Calculated properties

Compound & Case & Functional & Remark & Result \\
\hline
hydroxylated ($\bar{1}$11) surface of monoclinic ZrO$_{2}$ with 4.5 bridging OH groups per nm² & N atom (bonded to 2 C, and to Zr of the surface) of intact adsorbed imidazole, coverage 0.75 per nm² & PBEsol ΔSCF on r2SCAN+rVV10 geometries & not checked against measurements & core-level N 1s binding-energy shift (relative to N bonded to 2 C in gaseous imidazole) -0.02 eV \\
clean TiN(100) & N atom (bonded to 2 C and Ta, and to Ti of the surface; one of 3 alike) of intact adsorbed Ta(NMe2)5, coverage 0.86 per nm² & RPBE ΔSCF on r2SCAN+rVV10 geometries & not checked against measurements & core-level N 1s binding-energy shift (relative to N bonded to 2 C and Ta in gaseous Ta(NMe2)5, a mean over 5 such atoms, after adding the adsorbate-free surface's work function) -1.35 eV \\
Si3N4 on the polar faces of Al0.25Ga0.75N & N atom (bonded to 1 N at 1.53 Å and 2 Si at 1.81 to 1.86 Å; 0.0 Å from the defect's centre; 3.4 Å into the amorphous Si3N4 from the interface at the N face (000-1) of Al0.25Ga0.75N) at an N dangling bond (backed by two Si) (charge +1; 3.4 Å into the amorphous Si3N4 from the interface at the N face (000-1) of Al0.25Ga0.75N) in a stack & HSE06 ΔSCF & atoms' shifts narrowly missed their lab check; one small model of the interface; the defect has rebonded away from its first site; includes this model's interface dipole & N 1s core-level shift (CLS) from the mean binding energy inside the Al$_{0.25}$Ga$_{0.75}$N in the absence of the defect 1.94 eV \\
Si3N4 on the polar faces of GaN & N atom (bonded to 3 Ga at 1.81 to 1.88 Å; 3.0 Å from the defect's centre; 1.0 Å into the GaN from the interface at the N face (000-1) of GaN) at an N vacancy (charge +1; 3.3 Å into the GaN from the interface at the N face (000-1) of GaN) in a stack & PBEsol ΔSCF on HSE06 geometries & atoms' shifts narrowly missed their lab check; one small model of the interface & N 1s BE shift vs. the same atom without the defect 0.67 eV; N 1s binding-energy shift excluding final-state screening, vs. the same atom with no defect 0.81 eV; core-hole screening contribution to the N 1s shift with respect to the same atom in the absence of the defect -0.14 eV \\